Simulation summary

crystal, space group, system, method, remark, result, lab value
PtAl4, R-3m, -, PET-OMat-S (machine-learned potential), -, volume 16 Å³ per atom, -
cubic HgTe, No. 216, (001)-plane biaxial strain: -2.4%, CAM-B3LYP, -, theoretical band gap 2.1 eV, "unstrained HgTe (zincblende, F-43m): band gap = 0.0 eV (298 K, zero-gap, direct)"
intermetallic CuInAu2Sn2, No. 160, -, MACE-MPA-0 (machine-learned potential), without LO-TO splitting, top optical phonon 147 cm⁻¹, -
intermetallic NbNiCuAl, No. 216, -, PBEsol, -, elastic constant C44 90.31 GPa; Poisson's ratio (Hill average) 0.363; longitudinal speed of sound in a polycrystal 5.849 km/s; transverse speed of sound in a polycrystal 2.715 km/s; elastic Debye temperature 383.6 K, -
SnGe2Si3N8, R-3m, -, PBEsol, -, long-wavelength refractive index (mean over directions) 2.503, -
intermetallic Sr2Rh, No. 225, -, PBEsol, "doubtful: the average over energy may be far from the value at the Fermi level itself, and can even change the other way", density of states within about 0.2 eV of the Fermi level 0.950 states/eV per atom, -
barium lead telluride (BaPbTe2), No. 166, -, PBEsol, -, volume 38 Å³ per atom, -
intermetallic Nb2Pd, No. 69, -, HSE12s, -, density of states within about 0.2 eV of the Fermi level 0.567 states/eV per atom; mean Fermi velocity 6.072 10⁵ m/s, -
In3Ga2AlP2As4, No. 1, -, PBEsol, -, hole mass (harmonic mean over directions) 0.135 m_e; shear modulus (Hill average) 34.54 GPa; Young's modulus (Hill average) 88.21 GPa; highest zone-centre vibration of the computed cell 389.3 cm⁻¹; energy of mixing from Ga5AlP2As4 and In5AlP2As4 in the R3 structure 7.358 meV/atom; Poisson's ratio (Hill average) 0.277, -
rubidium silver selenide (RbAgSe), No. 129, -, PET-OMat-S (machine-learned potential), -, bulk modulus 23 GPa, -
Rb2Na2MgZn3As4, No. 42, under 1.5 GPa, PET-OMat-S+D3(BJ) (machine-learned potential), without LO-TO splitting, top optical phonon 312 cm⁻¹, -
V3Cr2W7, Immm, +2.4% biaxial strain in the (100) plane, r2SCAN, without LO-TO splitting, top optical phonon 308 cm⁻¹, -
CuAgHgSnSe2Te2, No. 5, -, PBEsol, -, density of states within about 0.4 eV of the Fermi level 0.181 states/eV per atom; shear modulus (Hill average) 16.00 GPa; Young's modulus (Hill average) 43.56 GPa; highest zone-centre vibration of the computed cell 201.0 cm⁻¹; energy of mixing from Ag2HgSnSe2Te2 and Cu2HgSnSe2Te2 in the Fmm2 structure -2.980 meV/atom; Poisson's ratio (Hill average) 0.361, -
intermetallic Ti3NbZn2, No. 123, -, BEEF-vdW, -, volume 16 Å³ per atom, -
intermetallic Au2AgNiIn2, No. 115, -, PET-OMat-S (machine-learned potential), -, lowest optical phonon at the zone centre (negative if imaginary) 47.16 cm⁻¹, -
intermetallic PtCuAg2, No. 99, -, r2SCAN, -, theoretical band gap 0.0 eV, -